At the r2SCAN+D3(BJ) level, HfSnSe4 (space group P-1) shows a calculated VBM–CBM gap of 0.00 eV.
At the HSE06 hybrid DFT level, the orthorhombic sodium aurate (100) surface (space group Cmcm) (7.2 Å slab) shows a calculated VBM–CBM gap of 2.63 eV.
According to r2SCAN+SOC, ZrHfPd2 (space group Cmmm) has a calculated VBM–CBM gap of 0.00 eV.
According to HSEsol, the (10-10) surface of Al3AsSb2 (space group P63mc) (7.3 Å film) has a calculated VBM–CBM gap of 1.47 eV.
According to HSE06 hybrid DFT, the (100) surface of eta-AuSn4 (space group Ccce) (13.1 Å film) has a calculated VBM–CBM gap of 0.00 eV.
At the revTPSS level, the tetragonal titanium orthosilicate (001) surface (space group P-42$_{1}$m) (11.4 Å slab) shows a calculated VBM–CBM gap of 1.83 eV.
According to optB86b-vdW, the hexagonal Mg$_{3}$YZn$_{3}$ (0001) surface (space group P6$_{3}$/m) (11.4 Å slab) has a calculated VBM–CBM gap of 0.00 eV.
At the HSE06 hybrid DFT level, trigonal Rb$_{3}$RhF$_{6}$ (space group P-3m1) shows a calculated VBM–CBM gap of 4.72 eV.
At the r2SCAN meta-GGA level, Co3Cu4 (space group I4mm) shows a calculated VBM–CBM gap of 0.00 eV.
At the r2SCAN+rVV10 level, the cubic PdNi$_{4}$S$_{8}$ (001) surface (space group F-43m) (9.4 Å slab) shows a calculated VBM–CBM gap of 0.00 eV.
According to DFT (PBEsol), orthorhombic Ta$_{4}$NbMo$_{2}$ (space group Cmmm) has a calculated VBM–CBM gap of 0.00 eV.
At the HLE17 level, the (010) surface of KCO2H (space group Cmcm) (10.2 Å film) shows a calculated VBM–CBM gap of 4.74 eV.
At the HSEsol level, the orthorhombic Co$_{6}$Ni$_{3}$Cu (010) surface (space group Amm2) (12.3 Å slab) shows a calculated VBM–CBM gap of 0.00 eV.
According to HSE06 hybrid DFT, rhombohedral Rh$_{4}$As$_{4}$TeSe$_{3}$ (space group R3) has a calculated VBM–CBM gap of 1.26 eV.
At the mBEEF level, Cu2ZnSnSe4 (space group C2) (remark: doubtful: the gap is so narrow that the bands may be crossed or inverted) shows a calculated VBM–CBM gap of 0.13 eV. Experiment gives Cu2ZnSnSe4 (kesterite, I-4) a band gap of 1.0 eV (approximate value).
At the HISS+SOC level, monoclinic Ga$_{4}$Se$_{3}$S (space group C2/m) shows a calculated VBM–CBM gap of 2.25 eV.